| Formula | Space group | System | Theory | Remark | Result |
|---|---|---|---|---|---|
| TiCoCuGa | F-43m | - | r2SCAN + SOC | - | orbital moment μL of Ti with magnetisation parallel to [1 −1 1] -0.011 μB |
| HgGaCl4 | P-1 | - | r2SCAN+rVV10 | - | electric field gradient (EFG) Vzz at mercury nuclei -41.4 ×10²¹ V/m²; asymmetry parameter of the electric field gradient at Hg 0.25; Hg NQCC (absolute value) 387 MHz; highest nuclear quadrupole resonance frequency of mercury 196 MHz |
| Au2Zn3 | Cmcm | - | DFT (r2SCAN) | - | electric field gradient (EFG) Vzz at gold nuclei -12.1 ×10²¹ V/m²; asymmetry parameter of the electric field gradient at Au 0.20; Au NQCC (absolute value) 160 MHz; highest nuclear quadrupole resonance frequency of gold 80.3 MHz |
| CrP2Se6 | R3 | - | r2SCAN+rVV10 | - | √⟨u²⟩ per Cartesian component for Cr at 298 K 0.106 Å; √⟨u²⟩ per Cartesian component for P at 298 K 0.105 Å; √⟨u²⟩ per Cartesian component for Se at 298 K 0.121 Å |
| Ba2CoIr | R3m | - | r2SCAN+rVV10 | - | Ir NQCC (absolute value) 205 MHz; highest nuclear quadrupole resonance frequency of iridium 102 MHz |
| antiperovskite Ca3SnO | Pm-3m | N on Sn's site | hybrid DFT (HSE06) | further charges may be stable | ε(+1/0) − Ev 0.32 eV; donor ionization energy (+1/0) 0.05 eV |
| monoclinic WO3 | P21/c | Ta on W's site, site 4e at 0.03 0.03 0.28, in the growth that favours it most | r2SCAN with HSE06 band edges | - | formation energy at the VBM for charge state +2 -0.53 eV; formation energy at the VBM for charge state -1 2.65 eV |
| Y2HfCo9 | R-3m | - | r2SCAN + SOC | - | μ_orb of Y (spins ∥ c) -0.014 μB; μ_orb of Hf (spins ∥ c) -0.045 μB; orbital contribution to the Y magnetic moment with spins oriented along the a axis -0.016 μB; orbital contribution to the Hf magnetic moment with spins oriented along the a axis -0.045 μB |
| Ag5BiTe4 | Pmmn | - | r2SCAN+rVV10 | - | electric field gradient (EFG) Vzz at bismuth nuclei 10.7 ×10²¹ V/m²; asymmetry parameter of the electric field gradient at Bi 0.98; Bi NQCC (absolute value) 109 MHz; highest nuclear quadrupole resonance frequency of bismuth 16.7 MHz |
| Mg2Ir2Zn | P4/mbm | - | DFT (r2SCAN) | - | electric field gradient (EFG) Vzz at iridium nuclei -9.65 ×10²¹ V/m²; asymmetry parameter of the electric field gradient at Ir 0.37 |
| Sc2FeAl4Si2 | I4/mmm | - | r2SCAN + SOC | - | magnetic anisotropy constant K 0.016 MJ/m³; magneto-crystalline anisotropy energy E_MCA 0.015 meV per magnetic atom |
| Y3Rh2IrSn3 | P-62m | - | DFT (r2SCAN) | - | electric field gradient (EFG) Vzz at iridium nuclei 6.91 ×10²¹ V/m²; asymmetry parameter of the electric field gradient at Ir 0.00 |